Calculations on the complex formed by substitutional Lu on the Hf site and substitutional Nb on the Hf site in monoclinic HfO₂ (P2₁/c, no. 14) (charge +1, spin 1/2, about C1 symmetry, nucleus: Hf with 7 O at 2.03 to 2.29 Å, 2.14 Å from the atom with the most spin) with DD-PBE0 on HSE06 geometries (remark: the isotropic part lacks core polarization) yield an isotropic ¹⁷⁷Hf hyperfine coupling a of -17.7 MHz and an axial ¹⁷⁷Hf hyperfine coupling b (A∥ = a + 2b) of -0.77 MHz.